DD-PBE0 run on substitutional N at the O site in low-density amorphous InGaZnO4 (ρ = 5.53 g/cm³), on a host O site, original nearest neighbours Zn (1.84 Å), Zn (1.87 Å) and In (2.11 Å) (remark: a learned potential made the glass; not checked against measurements, and a related check on crystals missed; one site in one model; may include the glass's own relaxation) finished: transition level below conduction band (+1/-1) = 1.15 eV, transition level above valence band (+1/-1) = 2.57 eV